Computed values

formula; space group; case; method; remark; energy of substitution [eV]
tetragonal SrRu2P2; No. 139; point defect Pd_Ru, 1 in 10; PBEsol; -; 0.32
gamma-Na2MoO4; -; substitutional vanadium on the Mo site, 1 in 4; PBEsol; -; 1.11
orthorhombic CaAl2Te4; No. 66; point defect Se_Te (site 2 of 2), 1 in 16; r2SCAN+rVV10; -; -0.71
tetragonal La2CoZnBi; No. 123; point defect Au_Zn, 1 in 6; MS-PBEl; doubtful: it includes the strain energy of another functional's geometry; 0.03
Sr2Cu3InGe4; P-4m2; Ga substituting for In, 1 in 4; MACE-MPA-0 (machine-learned potential); -; -0.27
trigonal TaPt3Se8; No. 164; point defect S_Se (site 2 of 4), 1 in 24; rVV10; -; -0.17
monoclinic Ga6NP2As3; No. 6; point defect S_N, 1 in 4; SevenNet-0+D3(BJ) (machine-learned potential); -; -1.70
trigonal Ta3Nb3W2C4; No. 156; point defect Pb_Ta (site 2 of 3), 1 in 12; SCAN+rVV10; doubtful: it includes the strain energy of another functional's geometry; 4.22
orthorhombic Ca2Pt3PdZn4; No. 21; point defect Ag_Zn (site 2 of 3), 1 in 12; HSE06; -; 0.89
trigonal CdZn3S2Te2; No. 156; point defect Se_Te (site 1 of 2), 1 in 8; LDA; doubtful: it includes the strain energy of another functional's geometry; -0.59
orthorhombic K2AuSb; No. 63; point defect Mg_Au, 1 in 8; mBEEF; doubtful: it includes the strain energy of another functional's geometry; 1.17
cubic WO3; No. 221; point defect Cd_W, 1 in 8; r2SCAN; -; 13.02
purple plague (AuAl2); -; substitutional vanadium on the Au site, 1 in 8; PET-OMat-S (machine-learned potential); -; 2.57
monoclinic Zr2Ta2WC5; No. 12; point defect Si_C (next to 3 Ta and 3 Zr), 1 in 15; HSE06; -; 3.48
tetragonal BeZnSi2As4; No. 82; point defect In_Zn, 1 in 4; r2SCAN; -; 1.43
Ta2Si; I4/mcm; Ti substituting for Ta, 1 in 16; PET-OMAD-S (machine-learned potential); -; -0.30